{"formula": "low-cristobalite SiO2(101) with 4.9 single silanol groups per square nanometre", "case": "reaction Hf-O-H* + ZrCl4 → Hf-O-ZrCl3* + HCl (next cycle's ligand exchange; following O-H* + HfCl4 → O-HfCl3* + HCl and then O-HfCl3* + H2O → O-HfCl2(OH)* + HCl and then O-HfCl2(OH)* + H2O → O-HfCl(OH)2* + HCl and then O-HfCl(OH)2* + H2O → O-Hf(OH)3* + HCl; the grafted Hf is bonded to one O and one OH of the surface), lateral cell area of 1.63 nm²", "xc": "transition-state theory on rev-vdW-DF2//r2SCAN+rVV10", "remark": "r2SCAN+rVV10 missed its lab check on barriers; a lower path may exist; the products lie above the transition state", "common logarithm of the rate constant in s⁻¹ for the adsorbed reactant to cross the barrier at 100 °C": -0.2, "common logarithm of the rate constant in s⁻¹ for the adsorbed reactant to cross the barrier at 200 °C": 2.5, "common logarithm of the rate constant in s⁻¹ for the adsorbed reactant to cross the barrier at 300 °C": 4.3, "common logarithm of the rate constant in s⁻¹ for the adsorbed reactant to cross the barrier at 400 °C": 5.6}
{"formula": "hydroxylated (-111) surface of monoclinic HfO2 with 2.3 terminal OH/nm² and 2.3 bridging OH/nm²", "case": "band of the antisymmetric C-H stretch of CH2 bonded to C and Si (mixed with the antisymmetric C-H stretch of CH2 bonded to two C; one mode per cell) at the reacting site after the step O-H* + Si(nPr)Cl3 → O-Si(nPr)Cl2* + HCl, A_cell = 1.3 nm²", "xc": "GGA-PBEsol", "remark": "the product may have lower forms", "avg. bond length (stretching bonds) [Å]": 1.107}